First-principles data

crystal & symmetry & case & theory & result & lab value \\
\hline
La2CuFeO6 & R-3 & - & HSEsol & computed E$_g$ (direct) 1.89 eV; theoretical density 7.20 g/cc & - \\
Ba$_2$Mg$_3$H$_{10}$ & C2/m & - & r2SCAN+rVV10 & net magnetic moment μ 0.00 μB/atom & - \\
SrSiF$_6$ & R-3m & - & r2SCAN meta-GGA & formation energy per atom -3.81 eV per atom & - \\
CdMnTe$_2$(01-18) surface & R3m & - & r2SCAN meta-GGA & surface energy per unit area 0.33 J/m² & - \\
Al2SiS & I-42d & - & AFQMC on cohesion (with the RPA's size correction) & AFQMC cohesive energy 4.20 eV per atom; ratio of the correlation contribution to the total cohesive energy 36 % & - \\
Sc$_2$FeRh$_5$B$_2$ & P4/mbm & - & r2SCAN meta-GGA & maximum local magnetic moment 3.47 μ_B; saturation magnetization 0.42 T; unsigned degree of spin polarisation at E$_F$ 9 %; ferromagnetic stabilization energy relative to the lowest competing magnetic order 46 meV per magnetic atom & saturation moment per atom 0.33 μB (ordered Ti3Co5B2 type, maximum measured value) \\
Th2TiAl3 & R-3m & - & r2SCAN meta-GGA & net magnetic moment μ 0.00 μB/atom & - \\
Y2Pd12Ge7 & P-3 & - & r2SCAN meta-GGA & net magnetic moment μ 0.00 μB/atom & - \\
half-Heusler YPtBi & - & - & r2SCAN meta-GGA & theoretical density 10.87 g/cc; E$_{hull}$ (compound itself excluded from the hull) -173 meV per atom; E$_{coh}$ 5.20 eV per atom; DOS at the Fermi level 0.01 per eV per atom & - \\
Sr$_3$IrN$_3$(11-20) surface & P6$_3$/m & - & r2SCAN meta-GGA & surface energy per unit area 0.65 J/m² & - \\
gamma-Mg$_2$GeO$_4$ & - & - & the RPA on formation and cohesion (on r2SCAN's orbitals) & RPA-calculated E$_{form}$ -2.65 eV per atom; cohesive energy in the random-phase approximation 5.00 eV per atom & - \\
hexagonal samarium iron hydride (SmFe₂H₆) & #191 & - & r2SCAN meta-GGA & bulk modulus 103 GPa & - \\
Ca$_2$Sn$_3$O$_8$ & C2/m & - & HSE06 hybrid DFT & computed energy band gap 4.31 eV & - \\
CsCuO$_2$ & Cmcm & - & HSE06 hybrid DFT & computed energy band gap 3.02 eV & - \\
Li$_2$ZrS$_3$ & C2/m & - & r2SCAN meta-GGA & cell volume per atom 18.0 Å³/atom & - \\
krutaite (CuSe$_2$) & - & - & r2SCAN meta-GGA & average voltage vs. Li down to 0.05 V 1.83 V; gravimetric Li capacity (0.05 V lower cut-off) 545 mAh/g; volume expansion on discharge to 0.05 V vs. Li metal 121 % & - \\
NaLi$_2$Cu$_3$As$_2$ & R-3m & - & r2SCAN meta-GGA & net magnetic moment μ 0.00 μB/atom & - \\
BeSiP$_2$ & I-42d & - & diffusion Monte Carlo on cohesion (with LDA's fixed nodes, against r2SCAN) & ΔE$_{coh}$ (DMC − DFT) -0.10 eV per atom & - \\
Zr$_5$CuSn$_3$(10-12) surface & P6$_3$/mcm & - & r2SCAN meta-GGA & work function 4.01 eV & - \\
Ba$_2$GeAs$_2$ & P2$_1$/c & - & r2SCAN meta-GGA & theoretical density 5.19 g/cc; E$_{hull}$ (compound itself excluded from the hull) -16 meV per atom; E$_{coh}$ 3.84 eV per atom & - \\
beta1-Ni$_3$Si & - & - & the RPA on formation and cohesion (on r2SCAN's orbitals) & cohesive energy in the random-phase approximation 4.69 eV per atom; RPA-calculated E$_{form}$ -0.38 eV per atom & formation enthalpy -148.5 kJ/mol (L12) \\
SrNi4O8 & R-3m & transition: Néel & HSE06 fit to orders & Weiss temperature θ from exchange constants fitted to HSE06 spin-configuration energies -17 K & - \\
Y2Ir2Ge & Immm & (101) surface & r2SCAN meta-GGA & work function 3.17 eV & - \\
SeF$_6$ & R-3 & - & the RPA on formation and cohesion (on r2SCAN's orbitals) & cohesive energy in the random-phase approximation 2.62 eV per atom; RPA-calculated E$_{form}$ -1.66 eV per atom & - \\
Ti$_3$Nb$_2$Mo(102) surface & P2$_1$/m & - & r2SCAN meta-GGA & work function 3.41 eV & - \\
Hf6Co23 & Fm-3m & - & PBEsol+DMFT at 600 K with a fixed double counting, paramagnetic & DMFT bandgap E$_g$ in the PM phase 0.0 eV; largest instantaneous local magnetic moment along one axis from DMFT 1.80 μ_B; DMFT long-time local moment along one axis in the paramagnetic state, maximum over sites 1.39 μ_B & - \\
V$_2$RuPt & Cmmm & - & r2SCAN meta-GGA & cell volume per atom 13.8 Å³/atom & - \\
ZnAlCrO$_4$ & Imma & - & HSE06 hybrid DFT & maximum local magnetic moment 2.45 μ_B; saturation magnetization 0.00 T; ferromagnetic stabilization energy relative to the lowest competing magnetic order -16 meV per magnetic atom & - \\
Fe5Co4 & I4/mmm & (110) surface & r2SCAN meta-GGA & surface energy per unit area 2.60 J/m² & - \\
Tm5Co2Ag & I4/mcm & - & r2SCAN meta-GGA & elastic shear modulus 16 GPa; Young's modulus 43 GPa & - \\
CaCu$_2$O$_2$ & I4$_1$/amd & - & r2SCAN+rVV10 & formation energy per atom -1.56 eV per atom & - \\
berlinite (AlPO$_4$) & P3$_1$21 & (01-12)-oriented surface & r2SCAN meta-GGA & surface energy per unit area 0.97 J/m² & - \\